{"compound": "clean (010) face of orthorhombic NiSi (Pnma, shortest axis b)", "system": "O atom (bonded to H and C, and to Ni of the surface) of intact adsorbed acetic acid, surface coverage 0.89 nm⁻²", "method": "RPBE ΔSCF on r²SCAN+rVV10 geometries", "remark": "its lab check passed, but had no case like this; the thin slab distorts; the surface is metastable, as it has a lower form; at best metastable, as a reacted form is lower", "O 1s core-level binding energy relative to E_F (calibrated against one experimental peak) [eV]": 532.68}
{"compound": "rutile-structured TiO₂", "system": "(100) film at +0.5% biaxial strain, space group Pnnm, the ideal rutile cell's axes, single domain at 0 K and fixed strain", "method": "DFT (LDA)", "remark": "the same calculation in r2SCAN+rVV10 missed its lab check; undoped rutile TiO2 comes out much too soft", "mean static dielectric constant ε_0": 299, "out-of-plane static dielectric constant": 207, "total (electronic + ionic) dielectric constant along a": 207, "total (electronic + ionic) dielectric constant along b": 246, "total (ionic + electronic) dielectric constant in the c direction": 445}
{"compound": "non-crystalline InGaZnO₄", "system": "O atom (of a hydroxyl; neighbours Zn at 2.00 Å (which has 4 O), In at 2.17 Å (3 O); H at 0.976 Å; 0.98 Å from the defect) at interstitial H (charge -1; as a hydroxyl; nearest metals In at 2.6 Å, Zn at 2.6 Å, Ga at 2.7 Å, Ga at 2.8 Å and In at 3.0 Å)", "method": "DFT-r2SCAN", "remark": "not checked against measurements; a learned potential made the glass; metals trap two of the electrons, and in HSE06 such forms are almost never as stable as charge +1; includes a lasting rearrangement of the glass; without the cell's charged background, about 0.2 eV higher per unit of positive charge; with the core hole its sign may differ", "initial-state O 1s core-level shift (CLS) from the mean O binding energy in the defect-free film [eV]": -0.20, "initial-state ΔBE(O 1s) vs. the same atom without the defect [eV]": 0.37}
{"compound": "AlN(0001) with its top Al layer fully capped by NH₂ and NH₃ in a 3:1 ratio", "system": "surface N atom (bonded to 3 H and Al; donating 2 H bonds to N, donating an H bond to O; 0.1 Å below the adsorbate-free surface's top heavy atom) beside reacted HCOOH (split into CHO2 (with no bond to the surface) and H (on N)), surface coverage 1.00 nm⁻²", "method": "r²SCAN ΔSCF on r²SCAN+rVV10 geometries", "remark": "its lab check passed, but had no case like this; the slab has an unscreened polarization field; other products may be lower", "N 1s core-level shift from the substrate line (final-state part only) [eV]": 1.19}